Formula; Case; Functional; Remark; Result
Si(111) surface with each topmost Si atom bonded to one H atom; etch step (*Si)SiHCl2 + H2O(g) → *SiH + SiHCl2(OH)(g) (H2O breaking the last Si-Si back bond), in-plane cell area of 1.15 nm²; rev-vdW-DF2//r2SCAN+rVV10; not checked against measurements; "reactant adsorption energy (negative if bound) -0.20 eV; net energy change from isolated reactants to isolated products -0.59 eV; adsorbed product complex energy with respect to the isolated reactants -0.79 eV; energy required to desorb the volatile reaction product 0.20 eV"
hydroxylated α-cristobalite SiO2(101) surface with a single-silanol density of 4.9 OH/nm²; "etch step (*NH)(*O)2SiF + HCl(g) → (*O)2SiClF···*NH2 (HCl adding across the Si-N back bond; NH in place of one of the site's O neighbours), cell area 1.63 nm²"; HSE06-D3(BJ)//r2SCAN+rVV10; not checked against measurements; "adsorption energy before reaction (negative if bound) -0.37 eV; ΔE from the separated reactants to the product 0.26 eV; lowest reaction energy found among the sites, separated reactants to product 0.05 eV"